Calculated properties

r²SCAN+U predicts that MoIn3Br5 in C2/m has a density of 4.35 g/cc and an E_hull (compound itself excluded from the hull) of 110 meV atom⁻¹.
hybrid DFT (HSE06) gives X1-Pr2SiO5 (remark: 4f levels left out) a theoretical direct band gap of 6.35 eV.
DFT (r2SCAN) gives Na2MoPdAs2 in Pccm a density of 5.49 g/cc, an E_coh per atom of 3.44 eV/atom and a D(E_F) of 0.06 per eV per atom.
DFT-PBE gives Cr3CsS5 in C2/m a volume per atom of 20.4 Å3/atom.